Simulation summary

In$_{3}$AlSb$_{3}$As (Pm, no. 6), +3.6% uniaxial strain along [010], other dimensions held
functional: PBE+D3(BJ)
E$_{strain}$: 9.104 meV atom⁻¹
axial stress under uniaxial loading (tensile positive): 2.471 GPa

BST50 (BaSrTi$_{2}$O$_{6}$) (Fm$\bar{3}$m, no. 225), +0.8% uniaxial strain along [001]
functional: rigid-ion Morse (force field)
E$_{strain}$: 0.362 meV atom⁻¹
axial stress under uniaxial loading (tensile positive): 1.156 GPa

CsCl-type ZrCu, -0.75% biaxial strain in the (001) plane
functional: EAM (force field)
E$_{strain}$: 0.546 meV atom⁻¹
average in-plane stress (σ$_{xx}$ + σ$_{yy}$)/2 (tensile > 0): -0.626 GPa

alpha-quartz silica, +2% uniaxial strain along [11-20], other dimensions held
functional: Vashishta (force field)
E$_{strain}$: 1.046 meV atom⁻¹
axial stress under uniaxial loading (tensile positive): 1.294 GPa

silicon carbide (SiC) (P3m1, no. 156), -1.5% biaxial strain in the (0001) plane
functional: GGA-PBEsol
E$_{strain}$: 9.248 meV atom⁻¹
average in-plane stress (σ$_{xx}$ + σ$_{yy}$)/2 (tensile > 0): -9.545 GPa

BiTe (P-3m1), +0.8% biaxial strain in the (0001) plane
functional: GFN1-xTB (tight binding)
E$_{strain}$: 0.620 meV atom⁻¹
average in-plane stress (σ$_{xx}$ + σ$_{yy}$)/2 (tensile > 0): 0.395 GPa

Sn$_{2}$PbSi (R3m, no. 160), +2% uniaxial strain along [0001]
functional: MACE-MPA-0 (machine-learned potential)
E$_{strain}$: 1.774 meV atom⁻¹
axial stress under uniaxial loading (tensile positive): 0.868 GPa

FePt$_{2}$Ni (Cmmm, no. 65), -1% biaxial strain in the (001) plane
functional: CHGNet 0.3.0 (machine-learned potential)
E$_{strain}$: 0.918 meV atom⁻¹
average in-plane stress (σ$_{xx}$ + σ$_{yy}$)/2 (tensile > 0): -0.967 GPa

Al$_{8}$AsP$_{3}$Sb$_{4}$ (R3m, no. 160), +1% uniaxial strain along [11-20]
functional: SevenNet-0 (machine-learned potential)
E$_{strain}$: 0.481 meV atom⁻¹
axial stress under uniaxial loading (tensile positive): 0.619 GPa

HfSSe (P3m1, no. 156), +1.5% uniaxial strain along [1-100], other dimensions held
functional: rev-vdW-DF2
E$_{strain}$: 2.221 meV atom⁻¹
axial stress under uniaxial loading (tensile positive): 2.025 GPa

selenium (Se) (P3$_{1}$21, no. 152), +1% uniaxial strain along [0001]
functional: optB88-vdW
E$_{strain}$: 0.494 meV atom⁻¹
axial stress under uniaxial loading (tensile positive): 0.584 GPa

NbW$_{2}$S$_{6}$, atomically thin sheet, +2.4% uniaxial strain along a shortest lattice vector
functional: PET-MAD-S 1.6 (machine-learned potential)
E$_{strain}$: 5.798 meV atom⁻¹
uniaxial stress as force per unit width (positive for tension): 2.493 N/m

InGa$_{2}$P$_{3}$ (I$\bar{4}$m2, no. 119), +4.5% shear strain between [100] and [001]
functional: MACE-MPA-0 (machine-learned potential)
E$_{strain}$: 6.702 meV atom⁻¹
shearing stress (τ): 2.095 GPa

wurtzite gallium nitride, +1.5% biaxial strain in the (0001) plane, other dimensions held
functional: Tersoff (force field)
E$_{strain}$: 7.778 meV atom⁻¹
average in-plane stress (σ$_{xx}$ + σ$_{yy}$)/2 (tensile > 0): 7.048 GPa

V$_{2}$CoNiSi$_{8}$ (R3m, no. 160), -1% biaxial strain in the (0001) plane
functional: PET-MAD-S 1.6 (machine-learned potential)
E$_{strain}$: 2.426 meV atom⁻¹
average in-plane stress (σ$_{xx}$ + σ$_{yy}$)/2 (tensile > 0): -2.917 GPa

PZT 60/40 (Pb$_{5}$Zr$_{3}$Ti$_{2}$O$_{15}$) (Cm, no. 8), +1% uniaxial strain along [100]
functional: GGA-PBEsol
E$_{strain}$: 0.337 meV atom⁻¹
axial stress under uniaxial loading (tensile positive): 0.759 GPa

Co$_{2}$GeSi (P2$_{1}$, no. 4), +0.75% uniaxial strain along [100]
functional: GGA-PBEsol
E$_{strain}$: 0.470 meV atom⁻¹
axial stress under uniaxial loading (tensile positive): 1.826 GPa

SnGe$_{5}$ (Imm2, no. 44), +1.6% biaxial strain in the (100) plane
functional: GFN1-xTB (tight binding)
E$_{strain}$: 4.992 meV atom⁻¹
average in-plane stress (σ$_{xx}$ + σ$_{yy}$)/2 (tensile > 0): 1.917 GPa

InGaSe$_{2}$ (P4/mmm, no. 123), +3% biaxial strain in the (001) plane
functional: GGA-PBEsol
remark: doubtful
E$_{strain}$: 9.747 meV atom⁻¹

Li$_{2}$ZnOSe (P4/mmm, no. 123), +2.4% uniaxial strain along [100]
functional: MACE-MPA-0 (machine-learned potential)
E$_{strain}$: 1.986 meV atom⁻¹
axial stress under uniaxial loading (tensile positive): 1.970 GPa

Ir$_{2}$RhNiAl$_{4}$ (P4mm, no. 99), +2.25% biaxial strain in the (001) plane
functional: SevenNet-0 (machine-learned potential)
E$_{strain}$: 8.107 meV atom⁻¹
average in-plane stress (σ$_{xx}$ + σ$_{yy}$)/2 (tensile > 0): 4.605 GPa

IrRh2Co9 (P-62m), +2.25% biaxial strain in the (0001) plane
functional: MACE-MPA-0 (machine-learned potential)
E$_{strain}$: 16.58 meV atom⁻¹
average in-plane stress (σ$_{xx}$ + σ$_{yy}$)/2 (tensile > 0): 9.271 GPa

Al$_{4}$P$_{2}$AsSb (Pmm2, no. 25), -1% biaxial strain in the (010) plane
functional: GFN1-xTB (tight binding)
E$_{strain}$: 1.824 meV atom⁻¹
average in-plane stress (σ$_{xx}$ + σ$_{yy}$)/2 (tensile > 0): -1.310 GPa

cubic strontium titanate, +0.8% uniaxial strain along [110]
functional: GGA-PBEsol
E$_{strain}$: 0.646 meV atom⁻¹
axial stress under uniaxial loading (tensile positive): 2.296 GPa

HZO (HfZrO$_{4}$) (I$\bar{4}$m2, no. 119), +4.5% shear strain between [110] and [001]
functional: vdW-DF-cx
E$_{strain}$: 1.909 meV atom⁻¹
shearing stress (τ): 0.982 GPa

rutile germanium dioxide (P4$_{2}$/mnm, no. 136), -2.4% uniaxial strain along [001]
functional: GGA-PBEsol
E$_{strain}$: 7.624 meV atom⁻¹
axial stress under uniaxial loading (tensile positive): -10.82 GPa

cesium hexabromoselenate (Cs$_{2}$SeBr$_{6}$) (Fm$\bar{3}$m, no. 225), +1.2% uniaxial strain along [111]
functional: MACE-MPA-0+D3(BJ) (machine-learned potential)
E$_{strain}$: 0.305 meV atom⁻¹
axial stress under uniaxial loading (tensile positive): 0.229 GPa

platinum diselenide (PtSe$_{2}$), atomically thin sheet, +1.5% biaxial strain in its plane
functional: GGA-PBEsol
E$_{strain}$: 4.684 meV atom⁻¹
avg. in-plane σ$_{2D}$ (tension > 0): 1.364 N/m

GeSi$_{3}$O$_{8}$ (Immm, no. 71), +1.5% biaxial strain in the (001) plane
functional: GGA-PBEsol
E$_{strain}$: 8.415 meV atom⁻¹
average in-plane stress (σ$_{xx}$ + σ$_{yy}$)/2 (tensile > 0): 11.12 GPa

SnSiO$_{4}$ (Cmmm, no. 65), -3% biaxial strain in the (001) plane, other dimensions held
functional: SevenNet-l3i5 (machine-learned potential)
E$_{strain}$: 26.75 meV atom⁻¹
average in-plane stress (σ$_{xx}$ + σ$_{yy}$)/2 (tensile > 0): -14.46 GPa

SiGe (I-4m2), -2.4% biaxial strain in the (001) plane, other dimensions held
functional: PET-OMAD-S (machine-learned potential)
E$_{strain}$: 14.25 meV atom⁻¹
average in-plane stress (σ$_{xx}$ + σ$_{yy}$)/2 (tensile > 0): -4.721 GPa

HfNbSeSTe2, sheet, +2.4% uniaxial strain in its plane, at right angles to a shortest lattice vector
functional: MACE-MPA-0 (machine-learned potential)
E$_{strain}$: 3.333 meV atom⁻¹
uniaxial stress as force per unit width (positive for tension): 1.121 N/m